formula  method  remark  result
face-centered cubic Pt(111) grown on cubic SrTe(100)  r2SCAN+rVV10  this method failed a lab check: work of separation  separation work 1.62 J m⁻²
face-centered cubic Pt(100) grown on CsCl-type VTc(100), lattice match 3  r2SCAN+rVV10  -  separation work 5.95 J m⁻²; shortest interfacial contact distance 2.38 Å; ΔΦ (Pt relative to VTc) 1.93 eV
I41md TaAs(101) on Pnma LaYO3(001)  r2SCAN+rVV10  this method failed a lab check: work of separation  separation work 2.38 J m⁻²
trigonal MgO₂H₂(0001) grown on tetragonal BaTiO₃(110)  r2SCAN+rVV10  -  separation work 0.516 J m⁻²; shortest interfacial contact distance 1.63 Å; interface dipole barrier -1.44 eV
rhombohedral CuGaO₂(01-12) grown on B1 MgO(100)  r2SCAN+rVV10  -  separation work 1.54 J m⁻²; shortest interfacial contact distance 1.98 Å; interface dipole barrier 1.78 eV
cubic Co₂MnSi(111) grown on cubic CoSi₂(111)  r2SCAN+rVV10  -  separation work 6.42 J m⁻²; shortest interfacial contact distance 2.28 Å; ΔΦ (Co₂MnSi relative to CoSi₂) -1.67 eV
rhombohedral IrF₃(01-12) grown on rhombohedral RhF₃(01-12)  r2SCAN+rVV10  -  separation work 2.56 J m⁻²; shortest interfacial contact distance 1.99 Å; interface dipole barrier -0.160 eV
tetragonal ZrS(001) grown on cubic SrO(100), lattice match 2  r2SCAN+rVV10  this method failed a lab check: work of separation  separation work 0.433 J m⁻²